First-principles data

cadmium beryllium telluride (CdBe2Te3) (Cmc21, no. 36), pair: Be Cd by PET-MAD scaled to r2SCAN+rVV10, in a cluster expansion on structures that the potential relaxed and DFT didn't → order–disorder temperature TOD from a cluster expansion fitted to ML-potential energies and scaled to DFT 1270 K, complete disordering temperature (MLIP-based cluster expansion, scaled to DFT) 1350 K, antisite concentration at 1000 K from a DFT-scaled cluster expansion of a machine-learned potential 4.1 %, chemical ordering energy from a cluster expansion fitted to a machine-learning potential and rescaled to DFT 39 meV per atom
titanium manganese arsenide (TiMn3As4) (P63/mmc, no. 194) by r2SCAN → K0 70 GPa
bismuth copper oxide (BiCuO2) (C2/c, no. 15) by r2SCAN+U → calculated minimum direct energy gap 1.97 eV, calculated E_gap with SO coupling 1.45 eV
Cu2GaRhO4 (P-3m1), temperature: 300 by r2SCAN+U → largest principal value of the r2SCAN+U BTE lattice thermal conductivity tensor at 300 K 42.00 W m⁻¹ K⁻¹, κl,avg (300 K, isotopically pure, BTE, r²SCAN+U) 35.22 W m⁻¹ K⁻¹, r2SCAN+U BTE 4ph share of heat-carrying phonon scattering at T = 300 K 12.6 %, phonon mean free path at 50% cumulative lattice thermal conductivity at 300 K (BTE, r2SCAN+U) 121.6 nm, κph,a (300 K, r2SCAN+U BTE) 30.91 W m⁻¹ K⁻¹, κ_lat,b (300 K, BTE, r²SCAN+U) 30.91 W m⁻¹ K⁻¹
potassium strontium iodide (K6SrI8) (Fm-3m, no. 225) by r2SCAN → calculated bandgap 4.70 eV
beryllium osmium molybdenum oxide (BeOsMo3O8) (P63mc, no. 186), temperature: 300 by Boltzmann equation in PET-MAD, on a structure that the potential relaxed and DFT didn't → proportion of lattice thermal conductivity due to interband phonon tunnelling at 300 K (Boltzmann transport, machine-learned interatomic potential) 2.20 %, proportion of heat-carrying phonon scattering due to 4-phonon interactions at 300 K (Peierls-Boltzmann equation, machine-learning force field) 2.0 %, phonon MFP at 50% of cumulative κL at 300 K from the Boltzmann transport equation with an MLIP 54.1 nm, MLIP lattice thermal conductivity in the a direction at 300 K from the phonon BTE 11.80 W m⁻¹ K⁻¹, lattice thermal conductivity along the b axis at 300 K from the Boltzmann transport equation with a machine-learning potential 11.80 W m⁻¹ K⁻¹, κph ∥ c (300 K, BTE, ML potential) 9.15 W m⁻¹ K⁻¹
La4As2O4S5 (P1) by r2SCAN+rVV10 → E_form -2.40 eV atom⁻¹
LiAlWMo2O8 (Cmc21, no. 36) by HSE06 → cell volume per atom 10.1 Å^3/atom
SrAl2O(BO3)2 (P6322, no. 182) by r2SCAN → K0 102 GPa
silicon ditelluride (R-3m, no. 166), spin-orbit: if heavy by Eliashberg theory (on r2SCAN's linear response, with PBEsol's spin-orbit correction) → r2SCAN superconducting coherence length in the clean limit, including any spin-orbit correction 60 nm, r2SCAN Fermi-surface spread of the superconducting gap Δk, including any spin-orbit correction 36 %, λ⟨ω²⟩ (r2SCAN, with any SOC correction) 228 meV²
Dy9S8F11 (C2/m, no. 12) by r2SCAN+rVV10 → cell volume per atom 15.1 Å^3/atom
molybdenum technetium silicide (MoTcSi) (Pnma, no. 62) by r2SCAN → site magnetic moment (max.) 0.42 μ_B, magnetisation μ0M 0.00 T, absolute spin polarisation at the Fermi level 0.00 %, E(lowest non-FM order) − E(FM) -5 meV per magnetic atom